Computed values

Within HSE06-D3(BJ)//r²SCAN+rVV10 with a ωB97M-V cluster correction, the reaction O-AlEt(OH)* + H2O → O-Al(OH)2* + C2H6 (co-reactant's ligand exchange; following O-H* + AlEt3 → O-AlEt2* + C2H6 and then O-AlEt2* + H2O → O-AlEt(OH)* + C2H6; the grafted Al is bonded to one O and one OH of the surface) on α-cristobalite SiO2(101) surface with 4.9 single silanol groups/nm² (1.63 nm² cell) (remark: r2SCAN+rVV10 missed its lab check on barriers) is found to have an activation barrier (from the adsorbed state) of 1.53 eV, a transition-state energy (relative to the separated reactants) of 0.47 eV and a reverse barrier (from the adsorbed products) of 2.28 eV.